{"compound": "VTiCN", "space_group": "R3m", "system": "O substituting for N (next to 6 Ti), 1 in 8", "method": "r2SCAN+D3(BJ)", "electronic DOS in a window of about ±0.4 eV centered on the Fermi energy [states/eV per atom]": 0.470}
{"compound": "ZnCd2S2Te", "space_group": "Cm", "method": "HSE06", "cell parameter a [angstrom]": 13.98, "b lattice parameter [angstrom]": 4.185, "c [angstrom]": 5.937, "mass per unit volume [g/cc]": 5.064, "mean NN distance [angstrom]": 2.481, "lattice angle β of the conventional cell [°]": 114.5}
{"compound": "(100)-oriented NiTi2P surface", "space_group": "P21/m", "system": "slab thickness = 9.1 Å", "method": "r2SCAN", "mean NN distance [angstrom]": 2.361, "slab thickness d between the centres of the outermost atoms [angstrom]": 7.768, "separation of the closest pair of atoms [angstrom]": 2.224}
{"compound": "ZnSr", "space_group": "Pnma", "system": "neutral vacant zinc site, 32-atom cell, Sr-rich growth conditions", "method": "HSE06", "remark": "doubtful: it includes the strain energy of another functional's geometry", "energy of formation [eV]": 0.3}
{"compound": "CoIrZrSc", "space_group": "F-43m", "method": "PBEsol", "cell parameter a [angstrom]": 6.366, "mass per unit volume [g/cc]": 9.972, "mean NN distance [angstrom]": 2.757, "average bond length from Zr to its 8 closest atoms [angstrom]": 2.757}
{"compound": "Ni2Ir4WMo5", "space_group": "Cm", "method": "PBEsol", "formation energy from the elements [eV atom⁻¹]": -0.1}
{"compound": "Ca3N", "space_group": "P63/mcm", "system": "neutral H interstitial, 24-atom cell, Ca-rich", "method": "r2SCAN+D3(BJ)-ATM", "remark": "doubtful: it includes the strain energy of another functional's geometry", "energy of formation [eV]": -0.7}
{"compound": "LaScCu4", "space_group": "P6/mmm", "method": "HSEsol", "electronic DOS in a window of about ±0.4 eV centered on the Fermi energy [states/eV per atom]": 0.558}